TiNbC$_{2}$ [#160] by PBEsol => electronic density of states near the Fermi level (within about 0.2 eV) 0.467 states/eV per atom, ⟨v$_{F}$⟩ 3.264 10⁵ m/s
Zr$_{4}$RuCu [#65] by LDA => electronic density of states near the Fermi level (within about 0.2 eV) 0.664 states/eV per atom
Ge3Se [Cmcm] by WC => electronic density of states near the Fermi level (within about 0.2 eV) 0.451 states/eV per atom
PtTe2 [P-3m1], +1% uniaxial strain along [11-20], other dimensions held by HSE06 => electronic density of states near the Fermi level (within about 0.2 eV) 0.314 states/eV per atom, ⟨v$_{F}$⟩ 5.311 10⁵ m/s, E$_{strained}$ − E$_{unstrained}$ 1.319 meV/atom, stress along the uniaxial loading direction (positive for tension) 1.611 GPa
ScZr3 [P-6m2] by LDA (VWN) => electronic density of states near the Fermi level (within about 0.2 eV) 1.154 states/eV per atom, ⟨v$_{F}$⟩ 2.245 10⁵ m/s
ZnPd$_{2}$Cu [#225], +1.6% equibiaxial strain in (110) by WC => electronic density of states near the Fermi level (within about 0.2 eV) 0.183 states/eV per atom, ⟨v$_{F}$⟩ 9.192 10⁵ m/s
YCuZnAl$_{2}$ [#107] by M11-L => electronic density of states near the Fermi level (within about 0.2 eV) 0.348 states/eV per atom
C15 NaPt2 [Fd-3m] by PBEsol (remark: doubtful) => electronic density of states near the Fermi level (within about 0.2 eV) 0.400 states/eV per atom
Hf$_{4}$ZnInN$_{2}$ [#187] by r2SCAN => electronic density of states near the Fermi level (within about 0.2 eV) 0.309 states/eV per atom
TaAs$_{2}$ [#129] by HSE06 => electronic density of states near the Fermi level (within about 0.2 eV) 0.326 states/eV per atom
MoNi$_{5}$ [#189] by LAK => electronic density of states near the Fermi level (within about 0.2 eV) 1.108 states/eV per atom
Sc$_{2}$Cu$_{3}$Zn [#164] by r2SCAN => electronic density of states near the Fermi level (within about 0.2 eV) 0.575 states/eV per atom, directionally averaged bare plasma frequency 4.922 eV, intraband plasma energy for polarisation parallel to the basal plane 4.593 eV, ω$_{p}$ ∥ c 5.522 eV, direction-averaged resistivity scaling figure of merit (ρ$_{0λ}$) 9.913 10⁻¹⁶ Ω m², in-plane ρλ product 10.88 10⁻¹⁶ Ω m²
Zr$_{2}$VIn$_{3}$ [#166], in the Zr$_{2}$VAl$_{3}$ lattice by PBEsol+SOC => electronic density of states near the Fermi level (within about 0.2 eV) 0.793 states/eV per atom, largest on-site spin moment 0.642 μ_B, maximum absolute local orbital moment 0.033 μ_B
TaS [P-6m2] by r2SCAN => electronic density of states near the Fermi level (within about 0.2 eV) 0.576 states/eV per atom, ⟨v$_{F}$⟩ 6.647 10⁵ m/s, G$_{Hill}$ 101.7 GPa, Hill-averaged Young's modulus 262.6 GPa, elastic tensor component C$_{11}$ 316.6 GPa, elastic tensor component C$_{12}$ 137.5 GPa
TiMoN [#31] by BEEF-vdW => electronic density of states near the Fermi level (within about 0.2 eV) 0.560 states/eV per atom
SrPtP [#194] by r2SCAN => electronic density of states near the Fermi level (within about 0.2 eV) 0.484 states/eV per atom, directionally averaged bare plasma frequency 5.052 eV, intraband plasma energy for polarisation parallel to the basal plane 6.132 eV, ω$_{p}$ ∥ c 1.175 eV, direction-averaged resistivity scaling figure of merit (ρ$_{0λ}$) 15.22 10⁻¹⁶ Ω m², in-plane ρλ product 10.50 10⁻¹⁶ Ω m²
Mo$_{2}$Ru$_{3}$Ni [#156], +0.75% shear deformation between [11$\bar{2}$0] and [1$\bar{1}$00] by HISS => electronic density of states near the Fermi level (within about 0.2 eV) 0.715 states/eV per atom, E$_{strained}$ − E$_{unstrained}$ 0.229 meV/atom, shearing stress 0.757 GPa
TaInSe2 [P-6m2] by r2SCAN => electronic density of states near the Fermi level (within about 0.2 eV) 0.417 states/eV per atom, ⟨v$_{F}$⟩ 4.771 10⁵ m/s, directionally averaged bare plasma frequency 3.600 eV, intraband plasma energy for polarisation parallel to the basal plane 3.921 eV, ω$_{p}$ ∥ c 2.853 eV, direction-averaged resistivity scaling figure of merit (ρ$_{0λ}$) 23.23 10⁻¹⁶ Ω m²
HfOsCoGa [#216] by revTPSS => electronic density of states near the Fermi level (within about 0.2 eV) 0.241 states/eV per atom, ⟨v$_{F}$⟩ 2.357 10⁵ m/s
Ge3SSeTe4 [P3m1], on the lattice of Hf3SSeTe4 by LDA => electronic density of states near the Fermi level (within about 0.2 eV) 0.763 states/eV per atom
SrMgRh2N2 [P4/mmm] by PBEsol => electronic density of states near the Fermi level (within about 0.2 eV) 0.465 states/eV per atom
HfAgInSn [#47] by r2SCAN => electronic density of states near the Fermi level (within about 0.2 eV) 0.378 states/eV per atom, ⟨v$_{F}$⟩ 6.850 10⁵ m/s, directionally averaged bare plasma frequency 5.609 eV, direction-averaged resistivity scaling figure of merit (ρ$_{0λ}$) 13.39 10⁻¹⁶ Ω m²
Cr3Si-type V$_{3}$Ni by MS-B86bl => electronic density of states near the Fermi level (within about 0.2 eV) 1.391 states/eV per atom
ZrVNiSi$_{3}$ [#38] by r2SCAN+rVV10 => electronic density of states near the Fermi level (within about 0.2 eV) 0.672 states/eV per atom
La$_{2}$Rh$_{3}$Ge [#166], -1.5% equibiaxial strain in (0001) by optB88-vdW => electronic density of states near the Fermi level (within about 0.2 eV) 0.535 states/eV per atom
Ga$_{2}$AlAsSb$_{2}$ [#156], under uniaxial strain of +0.75% in the [0001] direction by r2SCAN => electronic density of states near the Fermi level (within about 0.2 eV) 0.019 states/eV per atom, E$_{strained}$ − E$_{unstrained}$ 0.523 meV/atom, stress along the uniaxial loading direction (positive for tension) 0.828 GPa
V$_{4}$Pt [#12] by AM05 => electronic density of states near the Fermi level (within about 0.2 eV) 1.100 states/eV per atom
Al$_{4}$Pb [#87] by r2SCAN => electronic density of states near the Fermi level (within about 0.2 eV) 0.422 states/eV per atom
Ga$_{4}$NAs$_{3}$ [#38] by LDA => electronic density of states near the Fermi level (within about 0.2 eV) 0.134 states/eV per atom
NbSiAs [#129] by PBEsol+SOC => electronic density of states near the Fermi level (within about 0.2 eV) 0.203 states/eV per atom
ordered VW$_{0.5}$Mo$_{0.5}$ [#225] by LAK => electronic density of states near the Fermi level (within about 0.2 eV) 0.882 states/eV per atom, ⟨v$_{F}$⟩ 5.271 10⁵ m/s
ScZn$_{2}$Ga [#123] by PBEsol => electronic density of states near the Fermi level (within about 0.2 eV) 0.568 states/eV per atom, ⟨v$_{F}$⟩ 5.779 10⁵ m/s, G$_{Hill}$ 50.68 GPa, Hill-averaged Young's modulus 127.8 GPa, elastic tensor component C$_{11}$ 132.9 GPa, elastic tensor component C$_{12}$ 79.28 GPa